Calculated properties

Compound & System & Theory & Remark & Result \\
\hline
non-crystalline In–Ga–Zn oxide with [In]:[Ga]:[Zn] = 5:1:6 & In atom (bonded to 6 O; 3.73 Å from the defect) at an O vacancy (charge +2; the missing O was bonded to 3 In; nearest metals In at 2.1 Å, In at 2.3 Å, In at 2.4 Å, In at 3.0 Å and In at 3.2 Å) & r2SCAN & such values missed their lab check, which had only other elements; a learned potential made the glass & ¹¹⁵In quadrupolar coupling constant C_Q -316 MHz; quadrupole asymmetry parameter η 0.31 \\
non-crystalline In–Ga–Zn oxide with [In]:[Ga]:[Zn] = 10:1:1 & In atom (bonded to 6 O; 3.27 Å from the defect) at interstitial H (charge -1; as a hydroxyl; nearest metals In at 2.7 Å, In at 2.8 Å, Zn at 2.9 Å, In at 3.2 Å and In at 3.3 Å) & r2SCAN & such values missed their lab check, which had only other elements; a learned potential made the glass; it may ionize in a larger cell; metals trap two of the electrons, and in HSE06 such forms are almost never as stable as charge +1 & ¹¹⁵In quadrupolar coupling constant C_Q 236 MHz; quadrupole asymmetry parameter η 0.47 \\
amorphous InGaZnO4 generated with a cooling rate of 3 K/ps & In atom (bonded to 5 O; 2.65 Å from the defect) at an O vacancy holding two H (charge +2; as one H on metal and a hydroxyl; the missing O was bonded to 2 In and 2 Zn; nearest metals In at 2.1 Å, In at 2.1 Å, Zn at 2.2 Å, Zn at 2.5 Å and Ga at 3.4 Å) & HSE06 on r2SCAN geometries & such values missed their lab check, which had only other elements; a learned potential made the glass & ¹¹⁵In quadrupolar coupling constant C_Q -287 MHz \\
amorphous In-Ga oxide (In:Ga = 2:1) & In atom (bonded to 7 O; 3.94 Å from the defect) at an O vacancy (charge +2; the missing O was bonded to 4 In; nearest metals In at 2.3 Å, In at 2.3 Å, In at 2.5 Å, In at 2.7 Å and Ga at 3.8 Å) & HSE06 on r2SCAN geometries & such values missed their lab check, which had only other elements; a learned potential made the glass & ¹¹⁵In quadrupolar coupling constant C_Q -279 MHz \\
a-InZnO (In:Zn = 5:1) & In atom (bonded to 5 O; to 4 O without the defect; 3.18 Å from the defect) at an O vacancy (charge +2; the missing O was bonded to 3 In; nearest metals In at 2.3 Å, In at 2.5 Å, In at 3.2 Å, In at 3.6 Å and In at 3.7 Å) & HSE06 on r2SCAN geometries & such values missed their lab check, which had only other elements; a learned potential made the glass; includes a lasting rearrangement of the glass & ¹¹⁵In quadrupolar coupling constant C_Q -269 MHz \\
non-crystalline In–Ga–Zn oxide with [In]:[Ga]:[Zn] = 2:3:1 & In atom (with a share of the trapped electrons; neighbours O at 2.12, 2.19, 2.24 and 2.45 Å; nearest metal Zn at 2.67 Å; 4.18 Å from the defect) at interstitial H (charge -1; as a hydroxyl; nearest metals Ga at 2.3 Å, In at 2.8 Å, In at 2.8 Å, In at 2.9 Å and Ga at 2.9 Å) & LAK on r2SCAN geometries & such values missed their lab check, which had only other elements; a learned potential made the glass; metals trap two of the electrons, and in HSE06 such forms are almost never as stable as charge +1; includes a lasting rearrangement of the glass; the sign means little, as η is near 1 & ¹¹⁵In quadrupolar coupling constant C_Q -271 MHz; quadrupole asymmetry parameter η 1 \\
non-crystalline In–Ga–Zn oxide with [In]:[Ga]:[Zn] = 3:1:1 & In atom (with a share of the trapped electrons; neighbours O at 2.12, 2.16, 2.18 and 2.44 Å; nearest metal Ga at 2.70 Å; 1.44 Å from the defect) at an O vacancy with one H 2.9 Å away (charge -1; as H on metal; the missing O was bonded to 2 In, 1 Ga and 1 Zn; the metals nearest to the vacant site are In at 1.4 Å, Ga at 1.7 Å, In at 2.5 Å, Zn at 2.5 Å and In at 3.6 Å) & LAK on r2SCAN geometries & such values missed their lab check, which had only other elements; a learned potential made the glass; metals trap two of the electrons, and in HSE06 such forms are almost never as stable as charge +1 & ¹¹⁵In quadrupolar coupling constant C_Q -225 MHz; quadrupole asymmetry parameter η 0.55 \\
non-crystalline In–Ga–Zn oxide with [In]:[Ga]:[Zn] = 3:1:2 & In atom (bonded to 6 O; 3.79 Å from the defect) at interstitial H (charge -1; as H on metal; nearest metals Zn at 1.7 Å, In at 1.8 Å, In at 2.8 Å, In at 2.8 Å and Ga at 3.4 Å) & LAK on r2SCAN geometries & such values missed their lab check, which had only other elements; a learned potential made the glass; usually not the lowest form at this charge & ¹¹⁵In quadrupolar coupling constant C_Q 209 MHz \\